Computed values

[HSE06] Cd4Al6O12Te in I-43m: computed lowest direct bandgap = 3.94 eV